Compound, Case, Method, Remark, "Et − EV (+4/+3, o-Hf0.5Zr0.5O2) [eV]"
an O vacancy with added 2 H near the interface of orthorhombic Hf0.5Zr0.5O2(100) on amorphous SiO2, 5.7 Å into the amorphous SiO2 from interface 1, r2SCAN meta-GGA, one site in one model; a metastable level in HSE06; the passivant doesn't stay bonded at the defect; includes a wider rearrangement of the stack; the same calculation in HSE06 missed its lab check, 0.93